crystal	symmetry	system	functional	result
AgAl4	I4/mmm	(101) surface, 11.4 Å film	r²SCAN	work function 4.25 eV
Cd2OS	P3m1, no. 156	-	HISS	calculated gap between filled and empty levels 1.047 eV
Li4V4Os4Sn3Pb	P-43m	-	HSE06	volume 14.8 Å³ per atom
RbLi2InCl6	R-3, no. 148	neutral missing Cl atom, periodic cell with 30 atoms	HSE06	calculated widest gap near the Fermi level 2.743 eV; calculated gap between filled and empty levels 1.409 eV; net spin moment of the cell 1 μB; largest spin moment on one atom 0.305 μB
CaScCu2Ga2	P-3m1	-	vdW-DF	density of states within about 0.2 eV of the Fermi level 0.484 states/eV per atom
GdPtSi	-	(110) film, about 7 Å thick	HSEsol	net moment 2.45 μB per atom
ScAs	-	(001) film, about 14 Å thick, with Lu for the outermost Sc	HSE06	calculated band gap 0.00 eV
Ca3Sn	P63/m, no. 176	(10-10) slab, film thickness 12.4 Å	r2SCAN+D3(BJ)	work function 2.63 eV